First-principles data

formula & space group & system & method & remark & result \\
\hline
Pd2BaS4 & P21/m, No. 11 & - & r2SCAN meta-GGA & - & minimum first-shell distance around Pd 2.330 Å; maximum distance from Pd to its first-shell neighbors 2.347 Å \\
Cs3O4F & I4/mmm & at 8 GPa & DFT-LDA & - & near-Fermi-level density of states (DOS, window half-width ≈ 0.2 eV) 1.003 states/eV per atom \\
VTiCSi & P-3m1, No. 164 & -2.4% uniaxial strain along [0001] & r2SCAN meta-GGA & - & near-Fermi-level density of states (DOS, window half-width ≈ 0.2 eV) 0.433 states/eV per atom; energy difference ΔE with respect to the unstrained lattice 6.319 meV atom⁻¹; longitudinal stress in uniaxial tension (+) or compression (−) -7.155 GPa \\
GaInSSe & R3m, No. 160 & - & HSE06+D3 & - & average volume per atom 25.8 Å³ per atom \\
Nb3TiS8 & P-3m1, No. 164 & -3% biaxial strain in the (0001) plane, other dimensions held & optB88-vdW & - & near-Fermi-level density of states (DOS, window half-width ≈ 0.4 eV) 0.460 states/eV per atom \\
Ru2LaBaO6 & P4/mmm, No. 123 & - & r2SCAN meta-GGA & - & average volume per atom 12.7 Å³ per atom \\
Al6Ni5 & Immm, No. 71 & +2% biaxial strain in the (001) plane & SCAN & - & near-Fermi-level density of states (DOS, window half-width ≈ 0.4 eV) 0.389 states/eV per atom \\
Pt9Pd2Mn & P4/mmm, No. 123 & - & HSE03 & doubtful & average volume per atom 15.1 Å³ per atom \\